Task: estimate the r2SCAN+rVV10 result for hafnium-doped wurtzite Zn0.67Mg0.33O (4.17% of the cation sites) with 4.17% compensating cation vacancies (no applied stress, one SQS realization with cell contents Zn28Mg16Hf2O48, uniformly poled (one domain)) (remark: not checked against measurements).
Answer: elastic stiffness C11 186 GPa, elastic stiffness C12 116 GPa, elastic stiffness C13 99 GPa, elastic stiffness C33 114 GPa and elastic stiffness C44 45 GPa

Task: estimate the r2SCAN+rVV10 result for polar orthorhombic (Pca21) Hf0.5Zr0.5O2 with Gd on 6.25% of the cation sites and compensating vacancies on 1.56% of the O sites ((111) thin film under +2% epitaxial strain, equal biaxial, one Hf15Zr15Gd2O63 SQS supercell, single-domain, Cartesian 1 along the longest lattice vector of the polar cell, 3 along +P with fluorite as the zero of polarization) (remark: not checked against measurements).
Answer: elastic stiffness C11 300 GPa, elastic stiffness C22 362 GPa, elastic stiffness C33 361 GPa, elastic stiffness C23 110 GPa, elastic stiffness C13 82 GPa and elastic stiffness C12 107 GPa